Computed values

1. tetragonal FeIr4Co3 (#139): PBEsol+DMFT largest lasting moment of a d shell in the paramagnet 1.829 μB, largest instantaneous moment of a d shell 2.398 μB
2. cubic MnNi3Se4 (#215): PBEsol+DMFT largest lasting moment of a d shell in the paramagnet 0.279 μB, largest instantaneous moment of a d shell 2.147 μB, mass enhancement of the quasiparticles 1.379
3. orthorhombic Hf2TiNi2 (#71), (001)-oriented surface, slab thickness = 4.2 Å: PBEsol+DMFT largest lasting moment of a d shell in the paramagnet 0.427 μB, largest instantaneous moment of a d shell 1.671 μB, mass enhancement of the quasiparticles 1.207
4. Sc3Zr3MnBi2 (P-62m): PBEsol+DMFT largest lasting moment of a d shell in the paramagnet 1.214 μB, largest instantaneous moment of a d shell 2.361 μB, mass enhancement of the quasiparticles 1.299
5. rhombohedral TiTaCN (#160), neutral interstitial boron atom (B_i), 28-atom supercell: PBEsol+DMFT largest lasting moment of a d shell in the paramagnet 0.085 μB, largest instantaneous moment of a d shell 1.507 μB
6. tetragonal VCrPt2 (#123): PBEsol+DMFT largest lasting moment of a d shell in the paramagnet 1.469 μB, largest instantaneous moment of a d shell 2.515 μB, mass enhancement of the quasiparticles 2.348
7. tetragonal TaCo3 (#139), (100)-oriented surface, slab thickness = 5.4 Å: PBEsol+DMFT largest lasting moment of a d shell in the paramagnet 1.039 μB, largest instantaneous moment of a d shell 1.675 μB, mass enhancement of the quasiparticles 2.203
8. tetragonal ScMnRh2 (#123): PBEsol+DMFT largest lasting moment of a d shell in the paramagnet 3.942 μB, largest instantaneous moment of a d shell 4.048 μB
9. orthorhombic Hf3Co4Si4 (#71): PBEsol+DMFT largest lasting moment of a d shell in the paramagnet 0.140 μB, largest instantaneous moment of a d shell 1.391 μB
10. MgRuO4, (001) film, about 8 Å thick ({101} on the underlying tetragonal axes), with S for the outermost O: PBEsol+DMFT largest lasting moment of a d shell in the paramagnet 1.377 μB, largest instantaneous moment of a d shell 2.063 μB
11. tetragonal Co2PtNi2 (#139): PBEsol+DMFT largest lasting moment of a d shell in the paramagnet 1.187 μB, largest instantaneous moment of a d shell 1.750 μB, mass enhancement of the quasiparticles 2.868
12. tetragonal Co2AgAl3 (#123): PBEsol+DMFT largest lasting moment of a d shell in the paramagnet 0.212 μB, largest instantaneous moment of a d shell 1.321 μB, mass enhancement of the quasiparticles 1.375
13. cubic K2SrNiN6O12 (#202), neutral nitrogen vacancy defect (Vac_N), 44-atom supercell: PBEsol+DMFT largest lasting moment of a d shell in the paramagnet 1.640 μB, largest instantaneous moment of a d shell 1.763 μB
14. TiNbSi4 (C2/m), (110) surface, 10.2 Å film: PBEsol+DMFT largest lasting moment of a d shell in the paramagnet 0.315 μB, largest instantaneous moment of a d shell 1.782 μB, mass enhancement of the quasiparticles 1.197
15. Fe3Ga2 (R-3m): PBEsol+DMFT largest lasting moment of a d shell in the paramagnet 1.594 μB, largest instantaneous moment of a d shell 2.228 μB
16. tetragonal Mg12RhIn3 (#123), thallium incorporated on the indium sublattice (Tl_In) (site 2 of 2), site fraction 1/6: PBEsol+DMFT largest lasting moment of a d shell in the paramagnet 0.026 μB, largest instantaneous moment of a d shell 0.936 μB